DFT results

crystal, space group, method, remark, result
Ag2B2SSe3, C2, r2SCAN, -, cell volume per atom 18.3 Å^3/atom
ScLaNi4, F-43m, r2SCAN+rVV10, -, electronic DOS in a window of about ±0.2 eV centered on the Fermi energy 0.470 states/eV per atom
ordered Ba0.5Ca0.5Se, R-3m, PBEsol, -, cell volume per atom 30.0 Å^3/atom
Sr3Sc2O6, I4/mmm, r2SCAN, without LO-TO splitting, highest Γ-point phonon frequency 682 cm⁻¹